Computed values

compound; space group; system; method; remark; result; measured
In₅GaP₆; P3m1; uniaxial strain ∥ [0001]: -0.75%; HSE06@PBE; -; theoretical smallest direct gap 1.218 eV; -
AlGaB₂N₄; P4̄2m; -; MACE-MPA-0 (machine-learned potential); -; "c44 170.2 GPa; ν_VRH 0.251; Vickers hardness predicted by an empirical model 20.72 GPa; polycrystalline longitudinal elastic wave velocity vl 9.747 km s⁻¹; speed of sound (shear waves, polycrystal) 5.622 km s⁻¹; θD^el 916.6 K"; -
CrMnSe₂; P3̄m1; under an applied pressure of 10 GPa; PBE; not the ground state; "density of states N(E) averaged over approximately EF ± 0.2 eV 0.503 states/eV per atom; spin polarization around the Fermi energy -40.04 %; highest spin moment of any atom 3.643 μ_B"; -
In₆Ga₂Te₃Se₅; Pm; (001) in-plane biaxial strain of -1%; MACE-MPA-0+D3(BJ) (machine-learned potential); -; atomic volume 30.1 Å³/atom; -
NbWMo2S8; P-6m2; at 1.5 GPa; LDA; -; density of states N(E) averaged over approximately EF ± 0.4 eV 0.185 states/eV per atom; -
InGa₇Te₃Se₅; P3m1; -; PBE+D3(BJ); -; lowest zone-centre optic mode frequency (negative when imaginary) 12.26 cm-1; -
Cd2SSe; P3m1; -; PET-MAD-S 1.6 (machine-learned potential); -; "modulus of rigidity (Hill average) 15.19 GPa; Young's modulus (Voigt–Reuss–Hill average) 41.69 GPa; c11 76.16 GPa; c12 46.80 GPa; c13 39.46 GPa; c33 84.24 GPa"; -
Al2Ga2P3As; Pm; -0.8% uniaxial strain along [100]; PET-OMAD-S (machine-learned potential); -; atomic volume 20.8 Å³/atom; -
CsCl-type RbI; Pm-3m; -; B3LYP; -; theoretical VBM–CBM gap 4.73 eV; RbI (rocksalt, Fm-3m): band gap = 6.1 eV
VWN₂; Pmm2; -; SevenNet-l3i5 (machine-learned potential); -; atomic volume 9.7 Å³/atom; -
MgCdZnO₃; P3m1; (112̄0) in-plane biaxial strain of +2%; PBEsol; doubtful; "direction-averaged optical dielectric constant 5.216; isotropically averaged refractive index n(λ → ∞) 2.284"; -
FeCo₂Ni; P4/mmm; -; PBE; -; "density of states N(E) averaged over approximately EF ± 0.2 eV 0.910 states/eV per atom; mean Fermi speed 3.306 10⁵ m/s; spin polarization around the Fermi energy -64.32 %; highest spin moment of any atom 2.696 μ_B"; -